Simulation summary

r²SCAN+U+rVV10 predicts that a (111)-oriented Cu1 O4 Re1 surface in P-43m, #215 (remark: may be polar) has a surface formation energy of 0.58 J m-2. r2SCAN gives a (10-14)-oriented B2 Ba3 Te6 surface in R-3c, #167 a surface formation energy of 0.24 J m-2. r2SCAN gives a (100)-oriented Mn1 O5 Si1 Sr1 surface in C2/c, #15 a surface formation energy of 0.65 J m-2. r2SCAN predicts that a (-111)-oriented Li1 O24 W4 Y9 surface in P-1, #2 has a surface formation energy of 1.22 J m-2. r2SCAN gives the (201) surface of Pt3Ga2Si4 in C2/m a surface formation energy of 1.04 J m-2. r2SCAN gives the (10-10) surface of SrGa12O19 in P63/mmc a surface formation energy of 1.73 J m-2. r2SCAN predicts that a (100)-oriented Fe1 Mn2 Rh3 Sb2 surface in P-4m2, #115 has a surface formation energy of 1.27 J m-2. r2SCAN gives the (121) surface of Ni6GeB2 in Immm (no spin) a surface formation energy of 1.99 J m-2. r2SCAN predicts that the (0001) surface of Ba2Au12Ge7 in P-3 has a surface formation energy of 0.60 J m-2. r²SCAN+rVV10 gives a (112)-oriented CdF2·2H2O surface in I-4m2, #119 a surface formation energy of 0.46 J m-2. r2SCAN gives the (120) surface of Rh5Ge3 in Pbam a surface formation energy of 1.58 J m-2. r2SCAN gives a (10-1)-oriented Ge1 Os2 Si1 surface in P2_1, #4 a surface formation energy of 2.04 J m-2. r²SCAN+rVV10 predicts that a (301)-oriented Re1 Te3 surface in Im-3, #204 has a surface formation energy of 0.59 J m-2. r2SCAN predicts that a (110)-oriented Au1 In1 S16 Zn14 surface in I-42m, #121 (remark: perhaps lowered by a distortion) has a surface formation energy of 0.78 J m-2. r2SCAN predicts that a (001)-oriented O9 Pb3 Ti2 Zr1 surface in Pmm2, #25 has a surface formation energy of 0.66 J m-2. r2SCAN gives a (100)-oriented Al4 Fe9 Ti3 surface in P4/mmm, #123 a surface formation energy of 2.10 J m-2. r2SCAN gives the (001) surface of HfRuIrIn in P42/mmc a surface formation energy of 2.46 J m-2. r2SCAN predicts that a (11-22)-oriented Co1 O6 Sr2 Ta1 surface in P-62c, #190 (spin-paired calculation) (remark: may be polar) has a surface formation energy of 1.80 J m-2. r2SCAN predicts that a (110)-oriented tetragonal InTe surface in I4/mcm, #140 (remark: may be polar) has a surface formation energy of 0.38 J m-2. r²SCAN+rVV10 gives the (119) surface of Pd8Au7In3 in Amm2 a surface formation energy of 1.47 J m-2. r²SCAN+rVV10 predicts that the (0001) surface of V3Te2Br4 in P-3m1 has a surface formation energy of 0.12 J m-2. r²SCAN+rVV10 predicts that a (01-12)-oriented C1 O1 S1 surface in R3m, #160 has a surface formation energy of 0.16 J m-2. r²SCAN+rVV10 gives a (11-26)-oriented Gd1 O1 surface in R-3m, #166 a surface formation energy of 1.07 J m-2. r²SCAN+rVV10 predicts that a (102)-oriented Al1 Co2 Sb1 Ta2 surface in I-42d, #122 (spin-paired calculation) has a surface formation energy of 2.75 J m-2. r²SCAN+rVV10 gives a (111)-oriented spinel Y2CdSe4 surface a surface formation energy of 0.75 J m-2. r²SCAN+rVV10 predicts that the (211) surface of Cs8PdI6 in Fm-3m has a surface formation energy of 0.21 J m-2. r2SCAN predicts that a (001)-oriented Hg2 Ti1 surface in I4/mmm, #139 has a surface formation energy of 0.72 J m-2. r²SCAN+rVV10 predicts that a (110)-oriented Ac2 O7 Th2 surface in Fd-3m, #227 has a surface formation energy of 1.24 J m-2. r2SCAN gives a (02-21)-oriented Fe3 Mn1 Si4 surface in R3, #146 a surface formation energy of 2.05 J m-2. r2SCAN gives the (101) surface of CoIrSi2 in P21/m (no spin) a surface formation energy of 2.16 J m-2. Experimentally, O2 Ti1 (rutile, P42/mnm) has a mean surface energy of 2.2 J/m² (anhydrous surface). r²SCAN+rVV10 predicts that a (310)-oriented O2 Ti1 surface in Pm-3m, #221 has a surface formation energy of 1.23 J m-2. r2SCAN predicts that the (105) surface of VW4 in I4/mmm has a surface formation energy of 3.46 J m-2.